{"compound": "unsupported 8-cation-layer (101) slab cleaved from ferroelectric o-HfO2 (Pca21)", "system": "P along c, 1 Cl⁻ added to the P+ surface and 1 H⁺ to the P− surface per 36 Å²", "method": "r2SCAN+rVV10", "remark": "not checked against measurements", "surface stress along the cell's 5.01 Å edge (positive if tensile) [N/m]": 0.29, "surface stress perpendicular to the cell's 5.01 Å edge (positive if tensile) [N/m]": 3.51, "magnitude of the shear surface stress along the cell's 5.01 Å edge [N/m]": 1.11}